Computed values

(111) face of bare silver, ordered monolayer of the carboxylic acid C12H25NO2 (R-COOH → RCOO* + ½ H2, R = 11-aminoundecyl), 4.63 molecules/nm², 1 per cell by optB88-vdW on rev-vdW-DF2 geometries (remark: this kind of calculation missed its lab check; such changes were mostly too negative; noisy by about 0.05 eV) → ΔWF upon coating -0.45 eV
bare Ni(111), ordered monolayer of the sulfonic acid C4H10O3S (R-SO3H → RSO3* + ½ H2, R = butyl), 3.21 molecules per nm², 1 per cell by r²SCAN+rVV10 on rev-vdW-DF2 geometries (remark: this kind of calculation missed its lab check; such changes were mostly too negative) → ΔWF upon coating 0.00 eV
bare monoclinic ZrO2(001) substrate, ordered monolayer of the alcohol C12H26O (R-OH → RO* + H*, R = dodecyl, H* on a surface anion), 3.73 molecules/nm², 1 per cell by BEEF-vdW on rev-vdW-DF2 geometries (remark: this kind of calculation missed its lab check; such changes were mostly too negative; the surface may rebuild to a lower form) → change in work function after coating, taken as the vacuum-level step with band bending neglected -1.11 eV